Simulation summary

## rhombohedral Cu<sub>2</sub>NiMg<sub>4</sub> (0001) (space group R-3m), 14.0 Å slab
r2SCAN meta-GGA results
mean distance to the nearest neighbour: 2.596 Å
distance between the film's outermost nuclei: 12.27 Å
shortest distance between two atoms: 2.553 Å

## monoclinic MgBa<sub>5</sub> (110) (space group C2/m), 8.3 Å slab
DFT (PBEsol) results
mean distance to the nearest neighbour: 3.798 Å
distance between the film's outermost nuclei: 7.300 Å
shortest distance between two atoms: 3.594 Å

## monoclinic Pd<sub>5</sub>Ge (110) (space group C2/m), 4.4 Å slab
r2SCAN meta-GGA results
mean distance to the nearest neighbour: 2.457 Å
distance between the film's outermost nuclei: 2.566 Å
shortest distance between two atoms: 2.417 Å

## hexagonal PtTe (10-10) (space group P6<sub>3</sub>/mmc), 11.0 Å slab
r2SCAN meta-GGA results
mean distance to the nearest neighbour: 2.775 Å
distance between the film's outermost nuclei: 9.617 Å
shortest distance between two atoms: 2.757 Å

## Fe<sub>6</sub>Nb<sub>7</sub> μ phase (10-11), 8.4 Å slab
r2SCAN meta-GGA results
mean distance to the nearest neighbour: 2.592 Å
distance between the film's outermost nuclei: 7.858 Å
shortest distance between two atoms: 2.403 Å

## orthorhombic Pt<sub>2</sub>Y<sub>3</sub>Si<sub>3</sub> (010) (space group Cmcm), 10.3 Å slab
r2SCAN meta-GGA results
mean distance to the nearest neighbour: 2.633 Å
distance between the film's outermost nuclei: 8.115 Å
shortest distance between two atoms: 2.339 Å

## TiTe<sub>4</sub>, (110) slab, thickness of about 14 Å, with substitution of the outermost Te by S
DFT (PBEsol) results
mean distance to the nearest neighbour: 2.670 Å
height between the outermost atoms: 12.36 Å
distance from a replaced site to the nearest atom of the rest of the film: 2.382 Å

## rhombohedral Al<sub>2</sub>Cu<sub>3</sub>Pt<sub>2</sub> (11-20) (space group R3m), 6.9 Å slab
r2SCAN meta-GGA results
mean distance to the nearest neighbour: 2.511 Å
distance between the film's outermost nuclei: 5.924 Å
shortest distance between two atoms: 2.423 Å

## monoclinic WYN<sub>3</sub> (010) (space group C2/m), 7.1 Å slab
HSE06 hybrid DFT results
mean distance to the nearest neighbour: 1.905 Å
distance between the film's outermost nuclei: 5.880 Å
shortest distance between two atoms: 1.767 Å

## Ru2Al3 (space group I4/mmm), (110) surface, 4.3 Å film
r2SCAN meta-GGA results
mean distance to the nearest neighbour: 2.536 Å
distance between the film's outermost nuclei: 2.267 Å
shortest distance between two atoms: 2.534 Å

## orthorhombic CoEuO<sub>3</sub> (100), 10.6 Å slab
DFT (PBEsol) results
remark: doubtful
mean distance to the nearest neighbour: 1.951 Å
distance between the film's outermost nuclei: 9.867 Å
shortest distance between two atoms: 1.770 Å

## hexagonal Al<sub>6</sub>RhGe<sub>2</sub> (10-10) (space group P-62m), 17.5 Å slab
r2SCAN meta-GGA results
mean distance to the nearest neighbour: 2.530 Å
distance between the film's outermost nuclei: 15.93 Å
shortest distance between two atoms: 2.468 Å

## RbAgGaF6 (space group C2), (100) surface, 5.7 Å film
DFT (PBEsol) results
mean distance to the nearest neighbour: 1.967 Å
distance between the film's outermost nuclei: 5.035 Å
shortest distance between two atoms: 1.783 Å

## orthorhombic lead cyanamide (PbCN<sub>2</sub>) (space group Pnma), free-standing 2D crystal, thickness of 2 layers
r2SCAN+rVV10 results
mean distance to the nearest neighbour: 1.505 Å
height between the outermost atoms: 9.101 Å
mean spacing of the layers: 5.838 Å

## tetragonal AlFe<sub>2</sub>Si (110) (space group P4/mmm), 3.9 Å slab
r2SCAN meta-GGA results
mean distance to the nearest neighbour: 2.438 Å
distance between the film's outermost nuclei: 2.784 Å
shortest distance between two atoms: 2.403 Å

## monoclinic Sc<sub>3</sub>SiSe (001) (space group P2<sub>1</sub>/m), 15.1 Å slab
r2SCAN meta-GGA results
mean distance to the nearest neighbour: 2.726 Å
distance between the film's outermost nuclei: 13.25 Å
shortest distance between two atoms: 2.658 Å

## tetragonal RhTa (101) (space group P4/mmm), 18.2 Å slab
r2SCAN meta-GGA results
mean distance to the nearest neighbour: 2.701 Å
distance between the film's outermost nuclei: 16.15 Å
shortest distance between two atoms: 2.627 Å

## orthorhombic Al<sub>2</sub>Fe<sub>3</sub> (010) (space group Fdd2), 12.3 Å slab
DFT (PBEsol) results
mean distance to the nearest neighbour: 2.387 Å
distance between the film's outermost nuclei: 10.77 Å
shortest distance between two atoms: 2.261 Å

## rhombohedral Ni<sub>3</sub>PtSc<sub>4</sub> (11-20) (space group R-3m), 8.9 Å slab
r2SCAN meta-GGA results
mean distance to the nearest neighbour: 2.608 Å
distance between the film's outermost nuclei: 6.846 Å
shortest distance between two atoms: 2.517 Å

## orthorhombic ZnHgSeTe (100) (space group Pmn2<sub>1</sub>), 8.5 Å slab
r2SCAN meta-GGA results
mean distance to the nearest neighbour: 2.534 Å
distance between the film's outermost nuclei: 7.309 Å
shortest distance between two atoms: 2.394 Å

## Rh4InSn6 (space group I-42m), (001) surface, 9.7 Å film
r2SCAN meta-GGA results
mean distance to the nearest neighbour: 2.600 Å
distance between the film's outermost nuclei: 8.707 Å
shortest distance between two atoms: 2.523 Å

## cubic Ni<sub>8</sub>N (111) (space group Fm-3m), 16.4 Å slab
r2SCAN meta-GGA results
mean distance to the nearest neighbour: 1.993 Å
distance between the film's outermost nuclei: 14.43 Å
shortest distance between two atoms: 1.834 Å

## monoclinic ordered In<sub>0.5</sub>Al<sub>0.5</sub>Se (001) (space group C2/c), 7.4 Å slab
HSE06 hybrid DFT results
mean distance to the nearest neighbour: 2.497 Å
distance between the film's outermost nuclei: 6.008 Å
shortest distance between two atoms: 2.248 Å

## tetragonal NiPtFe<sub>2</sub> (100) (space group I4/mmm), 5.5 Å slab
r2SCAN meta-GGA results
mean distance to the nearest neighbour: 2.576 Å
distance between the film's outermost nuclei: 3.667 Å
shortest distance between two atoms: 2.549 Å

## monoclinic ordered Mg<sub>0.5</sub>Cd<sub>0.5</sub>I<sub>2</sub> (space group P2/m), free-standing 2D crystal, thickness of 2 layers
HSE06+D3 results
mean distance to the nearest neighbour: 2.938 Å
height between the outermost atoms: 10.46 Å
mean spacing of the layers: 7.064 Å

## rhombohedral Y<sub>3</sub>MgN (10-10) (space group R-3c), 3.9 Å slab
r2SCAN meta-GGA results
mean distance to the nearest neighbour: 2.388 Å
distance between the film's outermost nuclei: 3.563 Å
shortest distance between two atoms: 2.109 Å

## trigonal GaZn<sub>2</sub>Sc<sub>3</sub> (11-20) (space group P-3m1), 4.7 Å slab
r2SCAN meta-GGA results
mean distance to the nearest neighbour: 2.827 Å
distance between the film's outermost nuclei: 2.638 Å
shortest distance between two atoms: 2.807 Å

## tetragonal NiCo<sub>4</sub>Fe<sub>5</sub> (110) (space group P4/m), 8.8 Å slab
r2SCAN meta-GGA results
mean distance to the nearest neighbour: 2.399 Å
distance between the film's outermost nuclei: 7.885 Å
shortest distance between two atoms: 2.343 Å

## orthorhombic Zn<sub>4</sub>HgS<sub>4</sub>Se (100) (space group Imm2), 7.8 Å slab
r2SCAN meta-GGA results
mean distance to the nearest neighbour: 2.319 Å
distance between the film's outermost nuclei: 6.505 Å
shortest distance between two atoms: 2.273 Å

## HfZrMoIr (space group F-43m), (110) surface, 9.2 Å film
r2SCAN meta-GGA results
mean distance to the nearest neighbour: 2.763 Å
distance between the film's outermost nuclei: 6.960 Å
shortest distance between two atoms: 2.697 Å

## CdGaNO (space group Pca21), (100) surface, 11.6 Å film
HSE06 hybrid DFT results
mean distance to the nearest neighbour: 1.945 Å
distance between the film's outermost nuclei: 9.936 Å
shortest distance between two atoms: 1.802 Å

## monoclinic Y<sub>3</sub>Se<sub>2</sub>S<sub>2</sub> (001) (space group C2/m), 20.4 Å slab
r2SCAN meta-GGA results
mean distance to the nearest neighbour: 2.762 Å
distance between the film's outermost nuclei: 18.96 Å
shortest distance between two atoms: 2.674 Å